Calculated properties

Q: What does HSE06+D3 give for ScBiSb2S3Te3 (Pm)?
A: The energy relative to the composition-weighted average of Bi2Sb2S3Te3 and Sc2Sb2S3Te3 in their Pm forms is -10.80 meV/atom.